{"compound": "Sc2RuIn", "space_group": "P4/mmm", "method": "r2SCAN + Boltzmann transport", "remark": "this method missed its lab check", "electron mean free path at 295 K, as ρλ over the phonon-limited resistivity (along a) [nm]": 13.1, "electron mean free path at 295 K, as ρλ over the phonon-limited resistivity (along c) [nm]": 14.0, "current-weighted electron mean free path at 295 K (along a) [nm]": 14.1, "current-weighted electron mean free path at 295 K (along c) [nm]": 14.4}
{"compound": "cubic Li", "space_group": "Im3̄m", "method": "r2SCAN + Boltzmann transport", "electron mean free path at 295 K, as ρλ over the phonon-limited resistivity [nm]": 9.79, "current-weighted electron mean free path at 295 K [nm]": 12.8}
{"compound": "cubic Ag2 In1 Mg1", "space_group": "Fm3̄m", "method": "r2SCAN with spin–orbit coupling + Boltzmann transport", "remark": "the same calculation in r2SCAN missed its lab check; the lattice has imaginary phonons at 295 K in one or more functionals", "electron mean free path at 295 K, as ρλ over the phonon-limited resistivity [nm]": 19.4, "current-weighted electron mean free path at 295 K [nm]": 21.8}
{"compound": "Heusler Cu₂TiAl", "method": "PBEsol + Boltzmann transport", "remark": "the same calculation in r2SCAN missed its lab check", "electron mean free path at 295 K, as ρλ over the phonon-limited resistivity [nm]": 6.99, "current-weighted electron mean free path at 295 K [nm]": 7.15}
{"compound": "Cu3Au-type TiIr₃", "method": "PBEsol + Boltzmann transport", "remark": "the same calculation in r2SCAN missed its lab check", "electron mean free path at 295 K, as ρλ over the phonon-limited resistivity [nm]": 6.77, "current-weighted electron mean free path at 295 K [nm]": 8.18}
{"compound": "tetragonal Rh2 Si2 Y1", "space_group": "I4/mmm", "method": "RPBE + Boltzmann transport", "remark": "the same calculation in r2SCAN missed its lab check", "electron mean free path at 295 K, as ρλ over the phonon-limited resistivity (along a) [nm]": 6.83, "electron mean free path at 295 K, as ρλ over the phonon-limited resistivity (along c) [nm]": 8.63, "current-weighted electron mean free path at 295 K (along a) [nm]": 8.43, "current-weighted electron mean free path at 295 K (along c) [nm]": 9.34}
{"compound": "B2 MgRh", "method": "r2SCAN + Boltzmann transport", "remark": "this method missed its lab check", "electron mean free path at 295 K, as ρλ over the phonon-limited resistivity [nm]": 18.3, "current-weighted electron mean free path at 295 K [nm]": 18.8}
{"compound": "α′-Ag₃In", "space_group": "Pm3̄m", "method": "r2SCAN with spin–orbit coupling + Boltzmann transport", "remark": "the same calculation in r2SCAN missed its lab check", "electron mean free path at 295 K, as ρλ over the phonon-limited resistivity [nm]": 15.9, "current-weighted electron mean free path at 295 K [nm]": 16.8}
{"compound": "D022 TaPd3", "space_group": "I4/mmm", "method": "PBEsol + Boltzmann transport", "remark": "the same calculation in r2SCAN missed its lab check", "electron mean free path at 295 K, as ρλ over the phonon-limited resistivity (along a) [nm]": 16.0, "electron mean free path at 295 K, as ρλ over the phonon-limited resistivity (along c) [nm]": 14.8, "current-weighted electron mean free path at 295 K (along a) [nm]": 16.7, "current-weighted electron mean free path at 295 K (along c) [nm]": 16.4}
{"compound": "cubic Laves phase Al₂La", "space_group": "Fd3̄m", "method": "r2SCAN + Boltzmann transport", "remark": "this method missed its lab check; the mean free path is too short for Boltzmann transport to be reliable", "electron mean free path at 295 K, as ρλ over the phonon-limited resistivity [nm]": 3.21, "current-weighted electron mean free path at 295 K [nm]": 3.86}
{"compound": "cubic In1 Li2 Mg1", "space_group": "Fm3̄m", "method": "r2SCAN with spin–orbit coupling + Boltzmann transport", "remark": "the same calculation in r2SCAN missed its lab check", "electron mean free path at 295 K, as ρλ over the phonon-limited resistivity [nm]": 13.0, "current-weighted electron mean free path at 295 K [nm]": 13.7}
{"compound": "L12 ScIr₃", "space_group": "Pm3̄m", "method": "r2SCAN with spin–orbit coupling + Boltzmann transport", "remark": "the same calculation in r2SCAN missed its lab check; the mean free path is too short for Boltzmann transport to be reliable", "electron mean free path at 295 K, as ρλ over the phonon-limited resistivity [nm]": 2.49, "current-weighted electron mean free path at 295 K [nm]": 3.10}
{"compound": "CsCl-type LiAg", "space_group": "Pm-3m", "method": "r2SCAN + Boltzmann transport", "remark": "this method missed its lab check", "electron mean free path at 295 K, as ρλ over the phonon-limited resistivity [nm]": 12.9, "current-weighted electron mean free path at 295 K [nm]": 14.4}
{"compound": "monoclinic Al1 Au1", "space_group": "P2₁/m", "method": "PBEsol + Boltzmann transport", "remark": "the same calculation in r2SCAN missed its lab check", "electron mean free path at 295 K, as ρλ over the phonon-limited resistivity (xx, along a) [nm]": 11.8, "electron mean free path at 295 K, as ρλ over the phonon-limited resistivity (yy, along b) [nm]": 11.5, "electron mean free path at 295 K, as ρλ over the phonon-limited resistivity (zz) [nm]": 14.2, "current-weighted electron mean free path at 295 K (xx, along a) [nm]": 12.4, "current-weighted electron mean free path at 295 K (yy, along b) [nm]": 13.2, "current-weighted electron mean free path at 295 K (zz) [nm]": 15.6}
{"compound": "C40 VSi2", "space_group": "P6222", "method": "RPBE + Boltzmann transport", "remark": "the same calculation in r2SCAN missed its lab check", "electron mean free path at 295 K, as ρλ over the phonon-limited resistivity (along a) [nm]": 2.62, "electron mean free path at 295 K, as ρλ over the phonon-limited resistivity (along c) [nm]": 4.55, "current-weighted electron mean free path at 295 K (along a) [nm]": 3.12, "current-weighted electron mean free path at 295 K (along c) [nm]": 6.13}
{"compound": "Heusler Ru₂NbAl", "method": "RPBE + Boltzmann transport", "remark": "the same calculation in r2SCAN missed its lab check; it has a gap in HSE06, so may be no metal", "electron mean free path at 295 K, as ρλ over the phonon-limited resistivity [nm]": 32.8, "current-weighted electron mean free path at 295 K [nm]": 34.5}
{"compound": "Ti₃AlC₂ MAX phase", "method": "r2SCAN + Boltzmann transport", "remark": "this method missed its lab check", "electron mean free path at 295 K, as ρλ over the phonon-limited resistivity (along a) [nm]": 12.3, "electron mean free path at 295 K, as ρλ over the phonon-limited resistivity (along c) [nm]": 10.2, "current-weighted electron mean free path at 295 K (along a) [nm]": 13.3, "current-weighted electron mean free path at 295 K (along c) [nm]": 11.0}
{"compound": "tetragonal Ca1 Co2 Si2", "space_group": "I4/mmm", "method": "PBEsol + Boltzmann transport", "remark": "the same calculation in r2SCAN missed its lab check", "electron mean free path at 295 K, as ρλ over the phonon-limited resistivity (along a) [nm]": 12.4, "electron mean free path at 295 K, as ρλ over the phonon-limited resistivity (along c) [nm]": 13.8, "current-weighted electron mean free path at 295 K (along a) [nm]": 13.4, "current-weighted electron mean free path at 295 K (along c) [nm]": 14.5}
{"compound": "Cu3Al", "space_group": "Pmmn", "system": "with the a axis shorter than b", "method": "PBEsol + Boltzmann transport", "remark": "the same calculation in r2SCAN missed its lab check", "electron mean free path at 295 K, as ρλ over the phonon-limited resistivity (along a) [nm]": 19.5, "electron mean free path at 295 K, as ρλ over the phonon-limited resistivity (along b) [nm]": 16.2, "electron mean free path at 295 K, as ρλ over the phonon-limited resistivity (along c) [nm]": 15.1, "current-weighted electron mean free path at 295 K (along a) [nm]": 21.0, "current-weighted electron mean free path at 295 K (along b) [nm]": 18.7, "current-weighted electron mean free path at 295 K (along c) [nm]": 17.3}
{"compound": "Rh", "method": "RPBE + Boltzmann transport", "electron mean free path at 295 K, as ρλ over the phonon-limited resistivity [nm]": 6.68, "current-weighted electron mean free path at 295 K [nm]": 7.29}
{"compound": "Ti₂InC MAX phase", "method": "r2SCAN + Boltzmann transport", "remark": "this method missed its lab check", "electron mean free path at 295 K, as ρλ over the phonon-limited resistivity (along a) [nm]": 16.9, "electron mean free path at 295 K, as ρλ over the phonon-limited resistivity (along c) [nm]": 18.4, "current-weighted electron mean free path at 295 K (along a) [nm]": 18.6, "current-weighted electron mean free path at 295 K (along c) [nm]": 18.5}
{"compound": "hexagonal Ni₃Sn", "method": "r2SCAN + Boltzmann transport", "remark": "this method missed its lab check", "electron mean free path at 295 K, as ρλ over the phonon-limited resistivity (along a) [nm]": 11.5, "electron mean free path at 295 K, as ρλ over the phonon-limited resistivity (along c) [nm]": 10.8, "current-weighted electron mean free path at 295 K (along a) [nm]": 12.7, "current-weighted electron mean free path at 295 K (along c) [nm]": 12.1}
{"compound": "half-Heusler MgPtSb", "method": "PBEsol + Boltzmann transport", "remark": "the same calculation in r2SCAN missed its lab check", "electron mean free path at 295 K, as ρλ over the phonon-limited resistivity [nm]": 9.70, "current-weighted electron mean free path at 295 K [nm]": 10.4}
{"compound": "cubic In1 Li2 Pt1", "space_group": "F4̄3m", "method": "PBEsol + Boltzmann transport", "remark": "the same calculation in r2SCAN missed its lab check", "electron mean free path at 295 K, as ρλ over the phonon-limited resistivity [nm]": 10.7, "current-weighted electron mean free path at 295 K [nm]": 11.5}
{"compound": "C49 TiSi₂", "space_group": "Cmcm", "method": "r2SCAN + Boltzmann transport", "remark": "this method missed its lab check", "electron mean free path at 295 K, as ρλ over the phonon-limited resistivity (along a) [nm]": 13.6, "electron mean free path at 295 K, as ρλ over the phonon-limited resistivity (along b) [nm]": 11.5, "electron mean free path at 295 K, as ρλ over the phonon-limited resistivity (along c) [nm]": 14.0, "current-weighted electron mean free path at 295 K (along a) [nm]": 15.0, "current-weighted electron mean free path at 295 K (along b) [nm]": 12.7, "current-weighted electron mean free path at 295 K (along c) [nm]": 15.1}